r2SCAN gives C₃Si₂Ti₅ MAX phase an atomic volume of 12.3 Å³ per atom.
r2SCAN predicts that AgBiO3 (R-3) has a ρ of 8.23 g cm⁻³, an energy relative to competing phases of 61 meV/atom, an energy of cohesion of 3.40 eV atom⁻¹ and a D(EF) of 0.15 per eV per atom. In experiments on AgBiO3 (R-3), the density is 8.18 g/cm³ (ilmenite-type, 296 K, from unit cell, neutron powder diffraction).
derived from G0W0 with the Bethe-Salpeter equation (from r2SCAN) predicts that Al₂H₈Mg (P2) has a computed distance of the optical gap E_opt from 5.2 eV of 0.27 eV.
r2SCAN gives AlLa₂NbO₆ (P1̄) a ρ of 6.71 g cm⁻³, an energy relative to competing phases of 132 meV/atom and an energy of cohesion of 6.78 eV atom⁻¹.
r2SCAN+rVV10 predicts that Cl₃CuRb (Pbcn) has a highest magnetic moment on any atom of 0.58 μ_B, a saturation magnetisation μ_0M_s of 0.00 T and a magnetic energy difference ΔE = E_other − EFM (lowest-energy other order) of -5 meV per magnetic atom.
r2SCAN+U gives Fe₂Li₅O₇ (C2/c) an enthalpy of formation of -1.82 eV atom⁻¹.
the learned potential PET-MAD, at its own relaxed structure and not DFT's gives Cu₂K₂O₃ (Fmmm) a volume after relaxation with a machine-learning potential only of 15.63 Å³ per atom, a ML-potential formation energy at its own relaxed geometry of -0.977 eV atom⁻¹ and an energy above hull after MLIP-only relaxation of 163 meV/atom.
r2SCAN predicts that BGaMn (Cmmm) has a rigidity modulus of 92 GPa and a Young's modulus of 224 GPa.
PBE gives LuNiSi₂ (Cmcm) a net spin moment of 0.00 μB per atom.
r2SCAN+U predicts that Ni₂O₅Sr₃ (Immm) has a ρ of 5.64 g cm⁻³ and an energy relative to competing phases of 96 meV/atom.
r2SCAN predicts that BGdPd₃ (Pm3̄m) has an enthalpy of formation of -0.58 eV atom⁻¹.
r2SCAN+rVV10 predicts that PSe₅ThY₃ (P2₁/m) has an enthalpy of formation of -2.06 eV atom⁻¹.
HSE06 predicts that SrGa2S4 (Cccm) has a computed energy gap of 3.85 eV. As measured, SrGa2S4 (orthorhombic, Fddd) has a band gap of 4.4 eV.
HSEsol predicts that AuRb (Pm3̄m) has a net spin moment of 0.00 μB per atom.
r2SCAN gives O₇Sc₂Zr₂ (Cm) a bulk modulus B0 of 199 GPa.
HSE06 gives GaLiPdTi (F4̄3m) a computed Eg (direct) of 1.70 eV.